Computed values

* In2Ga2AlN5 (space group C222): GFN1-xTB (tight binding) Voigt–Reuss–Hill shear modulus 40.00 GPa, aggregate Young's modulus Y (VRH) 104.5 GPa, highest Gamma-point phonon wavenumber of the calculated cell 498.6 cm^-1, relative energy vs. Imm2 ordering -4.762 meV atom⁻¹, Poisson's ratio from the Hill-averaged bulk and shear moduli 0.306, HV (empirical estimate) 6.041 GPa
* L12 PdAu3 (space group Pm-3m): PET-OMat-S (machine-learned potential) Voigt–Reuss–Hill shear modulus 22.94 GPa, aggregate Young's modulus Y (VRH) 65.33 GPa, elastic stiffness c11 159.8 GPa, elastic stiffness c12 134.9 GPa, elastic stiffness c44 34.57 GPa, Poisson's ratio from the Hill-averaged bulk and shear moduli 0.424
* Y3Ti3Al2C2 (space group P4mm): PET-OMat-S (machine-learned potential) Voigt–Reuss–Hill shear modulus 61.07 GPa, aggregate Young's modulus Y (VRH) 150.9 GPa, elastic stiffness c11 182.8 GPa, elastic stiffness c12 42.41 GPa, elastic stiffness c13 57.92 GPa, elastic stiffness c33 172.5 GPa
* sodium ozonide (space group I4/mcm): SevenNet-l3i5 (machine-learned potential) Voigt–Reuss–Hill shear modulus 11.40 GPa, aggregate Young's modulus Y (VRH) 30.63 GPa, elastic stiffness c11 68.61 GPa, elastic stiffness c12 31.76 GPa, elastic stiffness c13 9.48 GPa, elastic stiffness c33 59.53 GPa
* K2O6IBr (space group Cm): MACE-MPA-0 (machine-learned potential) Voigt–Reuss–Hill shear modulus 10.26 GPa, aggregate Young's modulus Y (VRH) 25.58 GPa, Poisson's ratio from the Hill-averaged bulk and shear moduli 0.247, polycrystalline longitudinal sound velocity 3.058 km/s, shear sound speed (polycrystalline) 1.773 km/s, θD from elastic constants 218.1 K
* La2ScNb (space group Pmm2): PET-OMat-S (machine-learned potential) Voigt–Reuss–Hill shear modulus 18.76 GPa, aggregate Young's modulus Y (VRH) 49.48 GPa, Poisson's ratio from the Hill-averaged bulk and shear moduli 0.319, polycrystalline longitudinal sound velocity 3.331 km/s, shear sound speed (polycrystalline) 1.718 km/s, θD from elastic constants 190.6 K
* TiSiN2O (space group Cc): DFT (PBE) Voigt–Reuss–Hill shear modulus 45.67 GPa, aggregate Young's modulus Y (VRH) 120.6 GPa, Poisson's ratio from the Hill-averaged bulk and shear moduli 0.321, polycrystalline longitudinal sound velocity 7.909 km/s, shear sound speed (polycrystalline) 4.062 km/s
* Zr2FeNi3 (space group R-3m): PET-OMat-S (machine-learned potential) Voigt–Reuss–Hill shear modulus 58.58 GPa, aggregate Young's modulus Y (VRH) 152.3 GPa, elastic stiffness c11 192.5 GPa, elastic stiffness c12 64.98 GPa, elastic stiffness c13 99.96 GPa, elastic stiffness c33 254.4 GPa
* ZrTa2Fe (space group P4/mmm): SevenNet-l3i5 (machine-learned potential) Voigt–Reuss–Hill shear modulus 23.83 GPa, aggregate Young's modulus Y (VRH) 68.12 GPa, elastic stiffness c11 195.6 GPa, elastic stiffness c12 152.7 GPa, elastic stiffness c13 146.9 GPa, elastic stiffness c33 173.9 GPa
* IrPdGe2 (space group P21): PET-OMat-S (machine-learned potential) Voigt–Reuss–Hill shear modulus 36.79 GPa, aggregate Young's modulus Y (VRH) 102.0 GPa
* HgZn3O4 (space group P3m1): SevenNet-0 (machine-learned potential) Voigt–Reuss–Hill shear modulus 25.38 GPa, aggregate Young's modulus Y (VRH) 70.90 GPa, elastic stiffness c11 144.2 GPa, elastic stiffness c12 93.12 GPa, elastic stiffness c13 90.19 GPa, elastic stiffness c33 205.4 GPa
* AgCuAl (space group P3m1): MACE-MPA-0 (machine-learned potential) Voigt–Reuss–Hill shear modulus 33.99 GPa, aggregate Young's modulus Y (VRH) 90.97 GPa, elastic stiffness c11 135.2 GPa, elastic stiffness c12 71.75 GPa, elastic stiffness c13 63.12 GPa, elastic stiffness c33 182.4 GPa